When ZnCdBa2O2S2 in P3m1 is calculated with r2SCAN, the m_e* is 0.28 m_e.

We ran r2SCAN on CdPb2Se2Te in P-3m1 (remark: doubtful) and found that its m_e* is 0.22 m_e.

When a 2D sheet of MoCu2Se4 in I-42m (4 ML) is calculated with r²SCAN+rVV10, the m_e* is 0.90 m_e.

When Rb2GeClBr3 in Immm is calculated with PBEsol, the m_e* is 0.16 m_e.